Computed values

Within r²SCAN with HSE06 band edges, O vacancy in Ba3SrZn2W2O12 (space group R3m) (site 9b at 0.17 0.83 0.08) (remark: further charges may be stable) is found to have a free-to-bound emission linewidth at room temperature (hole capture in charge state 0) of 0.71 eV.

A disordered solid solution of YNb0.35Ta0.65O4 (space group C2/c, monoclinic) was studied in hybrid DFT (HSE06), where its computed band gap Eg equals 5.35 eV.

Within DFT (r2SCAN), the (100) face of Rb4P2S6·6H2O (space group P21/c, monoclinic) (outermost layer half a plane of H, subsurface H, O, H, O, H, half a plane of H and Rb) is found to have a displacement of surface hydrogen atoms away from the middle of the slab of -0.24 Å.

Within r²SCAN with HSE06 band edges, the point defect La_Sr in Sr2OCN2 (space group R-3m, rhombohedral) (at the chemical potential limit most favorable to the defect) (remark: further charges may be stable) is found to have a formation energy (charge +1, Fermi level at VBM) of -2.79 eV.

The point defect H_i in iron trigallide (space group P42/mnm, tetragonal) (at the chemical potential limit most favorable to the defect) was studied in r²SCAN with HSE06 band edges (remark: further charges may be stable), where its formation energy (charge +1, Fermi level at VBM) equals 0.41 eV, its formation energy (charge 0, Fermi level at VBM) equals 1.31 eV and its formation energy (charge -1, Fermi level at VBM) equals 2.04 eV.

The neutral point defect V_Nb in layered lithium niobite (Nb-rich regime) was studied in DFT (r2SCAN), where its ΔEf equals 3.79 eV.

A neutral Sr vacancy in SrMn7O12 (space group Im-3) (Sr-rich) was studied in r²SCAN+U, where its ΔEf equals 7.26 eV.

Within r²SCAN with HSE06 band edges, the point defect V_S in germanium disulphide (space group I-42d, tetragonal) is found to have a free-to-bound emission linewidth at room temperature (hole capture in charge state -1) of 0.43 eV.